DFT results

| compound | space group | system | functional | result |
|---|---|---|---|---|
| AlOs | Pm3̄m, No. 221 | - | r2SCAN | volume per atom 13 Å³/atom |
| (211) Zn₈Rh₄Sr surface | I4/mmm, No. 139 | - | r2SCAN | specific surface energy 1.3 J/m2 |
| NaBi3Se5 | C2/m | - | r²SCAN+rVV10 | theoretical density 6.85 g/cm3; E_hull (compound itself excluded from the hull) 15 meV atom⁻¹; energy of cohesion 3.09 eV per atom |
| Pb₃SiO₅ | P2₁, No. 4 | - | HSE06 | net spin moment 0.0 Bohr magnetons per atom |
| smirnite (Bi₂O₅Te) | - | - | HSE06 | net spin moment 0.0 Bohr magnetons per atom |
| Sc3Ir2Cu | P-3m1 | - | r2SCAN | volume per atom 17 Å³/atom |
| Ba3SrNb2O9 | P63/mmc | - | HSE06 | computed band gap E_g 5.0 eV |
| NaScSe2 | R-3m | (10-14) surface | r²SCAN+rVV10 | specific surface energy 0.5 J/m2 |